Computed values

Within rev-vdW-DF2, O at a subsurface interstitial site of Cu(111) (most favorable subsurface site in the top 2.15 Å for the most weakly adsorbed atom at a coverage of 5.9 O atoms per nm² (3 per supercell), the rest left on the surface) (remark: this method missed its lab check on pure metals; a host atom moved far off its site) is found to have an energy difference ΔE with respect to O at the surface adsorption site of 0.86 eV.
subsurface oxygen occupying an interstitial position in Al-terminated Al3Ti(110) (most favorable subsurface site in the top 2.15 Å for the most weakly adsorbed atom at a coverage of 5.7 O atoms per nm² (4 per supercell), the rest left on the surface) was studied in rev-vdW-DF2 (remark: this method missed its lab check on pure metals; reference state: metastable, as a structure with another adatom moved lies lower), where its energy difference ΔE with respect to O at the surface adsorption site equals 0.37 eV.
Within rev-vdW-DF2, subsurface interstitial O under the Al-terminated θ-CuAl2(001) surface (the most weakly bound atom of an adsorbed layer of 9.6 O atoms/nm² (7 per cell), with the others left on the surface, most stable site 2.15 to 5 Å deep) (remark: this method missed its lab check on pure metals; the layer reconstructs the surface, and other reconstructions may be lower; a whole plane shifted sideways, so it may depend on the slab's size) is found to have an energy difference ΔE with respect to O at the surface adsorption site of 0.40 eV.
Within BEEF-vdW on rescaled rev-vdW-DF2 geometries, subsurface O_i beneath Al/Co-terminated CoAl(110) (O coverage 10.3 atoms/nm² (7 per cell), most weakly bound atom at its most stable site 2.15–4.3 Å below the surface, the rest staying adsorbed) (remark: the same calculation in rev-vdW-DF2 missed its lab check on pure metals; magnetic, but relaxed without spin; reference state: magnetic, but relaxed without spin) is found to have an energy difference ΔE with respect to O at the surface adsorption site of 2.63 eV.
subsurface interstitial O under the Al-terminated γ-TiAl(110) surface (indices of the four-atom cell, the most weakly bound atom of an adsorbed layer of 4.4 O atoms/nm² (3 per cell), with the others left on the surface, most stable site up to 2.15 Å deep) was studied in RPBE on rescaled rev-vdW-DF2 geometries (remark: the same calculation in rev-vdW-DF2 missed its lab check on pure metals), where its energy difference ΔE with respect to O at the surface adsorption site equals 0.77 eV.
Within r²SCAN+rVV10 on rescaled rev-vdW-DF2 geometries, subsurface interstitial O under the Ni-terminated δ-Ni2Si(100) surface (axes b < a < c, the most weakly bound atom of an adsorbed layer of 5.7 O atoms/nm² (3 per cell), with the others left on the surface, most stable site 2.15 to 4.3 Å deep) (remark: the same calculation in rev-vdW-DF2 missed its lab check on pure metals; reference state: metastable, as a structure with a displaced host atom lies lower) is found to have an energy difference ΔE with respect to O at the surface adsorption site of 2.42 eV.
subsurface interstitial O under the Si-terminated NbSi2(10-12) surface (the most weakly bound atom of an adsorbed layer of 4.9 O atoms/nm² (5 per cell), with the others left on the surface, most stable site 2.15 to 4.3 Å deep) was studied in rev-vdW-DF2 (remark: this method missed its lab check on pure metals), where its energy difference ΔE with respect to O at the surface adsorption site equals 3.08 eV.
Within RPBE on rescaled rev-vdW-DF2 geometries, O at a subsurface interstitial site of Rh(111) (O coverage 5.3 atoms/nm² (3 per cell), most weakly bound atom at its most stable site 2.15–4.3 Å below the surface, the rest staying adsorbed) (remark: the same calculation in rev-vdW-DF2 missed its lab check on pure metals) is found to have an energy difference ΔE with respect to O at the surface adsorption site of 3.00 eV.